First-principles data

hexagonal Hf5Si3 in P6_3/mcm, no. 193, substitutional In impurity at the Si site, 1 in 12 / hybrid DFT (HSE06) / energy of substitution 1.94 eV
trigonal CdMgO6Zn4 in P3, no. 143, substitutional Ga impurity at the Zn site (site 1 of 2), 1 in 12 / hybrid DFT (HSE06) (remark: doubtful: it includes the strain energy of another functional's geometry) / energy of substitution -0.15 eV
YCuBC in P4/nmm, Co substituting for Cu, 1 in 8 / MACE-MPA-0 (machine-learned potential) / energy of substitution -0.71 eV
monoclinic Al2AsGa2Sb3 in Pm, no. 6, substitutional Te impurity at the As site (next to 1 Al and 3 Ga), 1 in 4 / r2SCAN+D3(BJ)-ATM (remark: doubtful) / energy of substitution 0.80 eV
hexagonal Si2W, substitutional Y impurity at the W site, 1 in 9 / BEEF-vdW (remark: doubtful: it includes the strain energy of another functional's geometry) / energy of substitution 0.99 eV
orthorhombic GeHf2O8Si in Cmm2, no. 35, substitutional In impurity at the Si site, 1 in 4 / optB88-vdW (remark: doubtful: it includes the strain energy of another functional's geometry) / energy of substitution 4.47 eV
anticotunnite Mg2Si, substitutional As impurity at the Si site, 1 in 16 / DFT-LDA (remark: doubtful: it includes the strain energy of another functional's geometry) / energy of substitution -1.25 eV
FeCo3Ga4 in P4/mmm, Sn substituting for Ga (next to 4 Co and 4 Fe), 1 in 16 / DFT (r2SCAN) (remark: doubtful) / energy of substitution 1.10 eV
Sc2Fe3Ir in R-3m, Mn substituting for Fe, 1 in 12 / hybrid DFT (HSE06) (remark: doubtful: it includes the strain energy of another functional's geometry) / energy of substitution 0.91 eV
tetragonal AgAu2 in I4/mmm, no. 139, substitutional Pt impurity at the Ag site, 1 in 9 / r2SCAN+SOC (remark: doubtful: it includes the strain energy of another functional's geometry) / energy of substitution 0.05 eV
Ti5Se4 in I4/m, Ir substituting for Ti (12-fold site), 1 in 15 / DFT (PBEsol) / energy of substitution 0.85 eV
hexagonal GaN2Ti3 in P6_3/mmc, no. 194, substitutional O impurity at the N site, 1 in 16 / OFR2 (remark: doubtful: it includes the strain energy of another functional's geometry) / energy of substitution -1.09 eV